## O vacancy near the interface of orthorhombic Hf0.5Zr0.5O2(100) on amorphous Al2O3, 0.8 Å into the orthorhombic Hf0.5Zr0.5O2 from interface 1, total charge +1, reaction: H in the O vacancy → the vacancy + H on a nearby anion
HISS results
remark: one path at one site in one model; the products have a lower arrangement; not checked against measurements
reaction energy, ΔE: 3.34 eV

## clean Mo(110), band of the antisymmetric deformation of CH3 bonded to two Mo and Pt (mixed with the antisymmetric deformation of CH3 bonded to Pt; the higher in wavenumber of 2 such; one mode per cell) at the reacting site after the step Pt(MeCp)Me3 → Pt(MeCp)Me2* + Me*, 1.1 nm² cell
rev-vdW-DF2 results
remark: such values missed their lab check in r2SCAN+rVV10; other bonds also changed, which the equation doesn't show; the product may have lower forms
ω_harm: 1405 cm^-1

## amorphous GeSe, reaction Ge-Se + HCl → Ge-Cl + H-Se of one molecule with one Ge-Se bond, at one 2.4 Å bond picked as typical, with the attacked Ge bonded to 4 Se, and the leaving Se to 2 Ge at an angle of 98° to the bond
PBE0-D3(BJ) on r²SCAN+rVV10 geometries results
remark: a learned potential made the glass; the highest of 2 saddles; a higher saddle may lie on the way
computed zone-center band gap of the transition-state supercell: 1.73 eV

## Pca2₁ Hf0.5Zr0.5O2 with Sr on 3.12% and W on 3.12% of the cation sites, stress-free, one quasi-random Hf15Zr15SrWO64 cell, uniform polarization reversal with the polar and spacer layers swapping roles
r²SCAN+rVV10 results
saddle-point volume per cation site: 33.98 Å^3
computed band gap (at the transition state): 3.18 eV

## reaction HCl* + O* → OH* + Cl* on Mo/N-terminated β-Mo2N(001)
harmonic transition-state theory on r²SCAN+rVV10//rev-vdW-DF2 results
remark: the same calculation in rev-vdW-DF2 missed its lab check on barriers; no saddle, as the path falls straight to the products
log₁₀(k_1/s⁻¹), forward step, per site with θ = 1 for each adsorbed reactant, T = 200 °C: 11.1
log₁₀(k_1/s⁻¹), forward step, per site with θ = 1 for each adsorbed reactant, T = 300 °C: 11.2
log₁₀(k_1/s⁻¹), forward step, per site with θ = 1 for each adsorbed reactant, T = 400 °C: 11.2
log10 of the reverse rate constant in s⁻¹ at 300 °C, per site at unit coverages: -2.4

## θ-Al2O3 in C2/m, #12, H_i-V_O associate, charge 0, spin 1/2, on the O site with 3 Al at a mean 1.79 Å, about Cs symmetry, nucleus: Al with 1 H at 1.72 Å and 5 O at 1.85 to 2.01 Å, 3.37 Å from the atom with the most spin
r²SCAN on HSE06 geometries results
remark: this charge is never the stable one
net unpaired spin inside the atomic Voronoi polyhedron: 0.056 electrons

## uncoated NiAl(110) substrate, ordered monolayer of the thiol C12H23F3S (R-SH → RS* + ½ H2, R = 12,12,12-trifluorododecyl), 3.46 molecules per nm², 2 per cell
optB88-vdW on rev-vdW-DF2 geometries results
remark: not checked against measurements; noisy by about 0.05 eV
substrate work function before coating: 4.88 eV

## α-GaN, Ru_Ga, charge -1, spin 2, about Cs symmetry, nucleus: Ga with 4 N at 1.90 to 1.97 Å, 3.16 Å from the atom with the most spin, mean of 2 alike
DD-PBE0 on HSE06 geometries results
remark: the ground state is unsure
⁶⁹Ga quadrupolar coupling constant C_Q: -12.6 MHz
net unpaired spin inside the atomic Voronoi polyhedron: 0.011 electrons

## CH3OH adsorbed on Ir(111) precovered with 1.9 (MeCp) per nm², 1.61 nm² cell
r²SCAN+rVV10//rev-vdW-DF2 results
remark: the same calculation in rev-vdW-DF2 missed its lab check on clean surfaces
chemisorption or physisorption energy (negative if bound): -0.61 eV

## Ta2N in P-31m, #162, vacancy-mediated migration of germanium, on Ta's site, paired with a vacancy of Ta, rich limits set by the pure elements or spontaneous vacancies, ignoring other compounds
DFT (r2SCAN) results
remark: this method missed its lab check; diffusion in real samples may be far faster
Q with thermal equilibrium vacancies (Ta-rich limit): 5.27 eV
Q with thermal equilibrium vacancies (N-rich limit): 3.73 eV

## gaseous In(OEt)3, name: triethoxoindium
G0W0@ωB97X-D3(BJ)//ωB97X-D3(BJ) results
remark: not checked against measurements
ionization energy of occupied level 8, counted from the highest, degenerate levels grouped: 14.7 eV
ionization energy of occupied level 9, counted from the highest, degenerate levels grouped: 15.3 eV
ionization energy of occupied level 10, counted from the highest, degenerate levels grouped: 16.1 eV
ionization energy of occupied level 11, counted from the highest, degenerate levels grouped: 16.3 eV
ionization energy of occupied level 12, counted from the highest, degenerate levels grouped: 19.9 eV
ionization energy of occupied level 13, counted from the highest, degenerate levels grouped: 20.2 eV

## SrTiO3 glass, reaction Sr-O + NH3 → Sr-NH2 + H-O of one molecule with one Sr-O bond, at one 2.54 Å bond picked for a low transition state, with the attacked Sr bonded to 6 O, and the leaving O to 1 Ti and 3 Sr at angles of 98°, 109° and 133° to the bond
r²SCAN+rVV10 results
remark: barely checked against measurements; a learned potential made the glass; other bonds change too; probably about 0.2 eV too low, to judge by coupled cluster on molecules; the search is unsure in glasses with a metal; the attacked bond doesn't fully break
E(TS) − E(free molecule) − E(empty glass): 0.17 eV
E_act with respect to the molecule's most favorable state next to the bond: 0.54 eV

## indium zinc oxide (amorphous, 1 In per 2 Zn), O atom (bonded to 2 In and 1 Zn; 3.22 Å from the defect) at an O vacancy holding one H (charge -1; as H on metal; the missing O was bonded to 3 In and 1 Zn; nearest metals In at 2.2 Å, In at 2.2 Å, Zn at 2.3 Å, In at 2.3 Å and In at 3.1 Å)
LAK on r²SCAN geometries results
remark: such values missed their lab check; a learned potential made the glass; it may ionize in a larger cell; metals trap two of the electrons, and in HSE06 such forms are almost never as stable as charge +1
¹⁷O QCC (C_Q): 3.61 MHz

## ferroelectric orthorhombic HfO2, Zr_Hf-Zr_Hf associate, charge -1, spin 1/2, about C1 symmetry, nucleus: O with 2 Hf at 2.01 to 2.08 Å and 1 Zr at 2.19 Å, 3.58 Å from the atom with the most spin
hybrid DFT (HSE06) results
remark: the electron may be partly the host's own
l = 1 component of the spin population in the atom's PAW sphere: 0.018 electrons

## amorphous In-Ga-Zn oxide (In:Ga:Zn = 1:2:1), In atom (with a share of the trapped electrons; neighbours O at 2.12 and 2.40 Å; nearest metal Zn at 3.06 Å; 2.96 Å from the defect) at interstitial H (charge -1; as a hydroxyl; nearest metals Ga at 2.4 Å, Zn at 2.6 Å, In at 3.0 Å, Ga at 3.1 Å and Ga at 3.5 Å)
DFT (r2SCAN) results
remark: such values missed their lab check, which had only other elements; a learned potential made the glass; it may ionize in a larger cell; metals trap two of the electrons, and in HSE06 such forms are almost never as stable as charge +1
nuclear quadrupole interaction constant C_Q(¹¹⁵In): -401 MHz
electric field gradient asymmetry parameter: 0.55

## uncoated RuO2(110) substrate, ordered monolayer of the thiol C18H38S (R-SH → RS* + H*, R = octadecyl, H* on a surface anion), 2.55 molecules per nm², 1 per cell
rev-vdW-DF2 results
remark: r2SCAN+rVV10's magnetism here may be an artefact; without spin, though the layer may be magnetic
count of tail torsion angles in the gauche state: 0 per cell
mean molecule–substrate bond count: 1 per molecule
distance from the adsorbed molecule's S to the surface Ru it is bonded to: 2.33 Å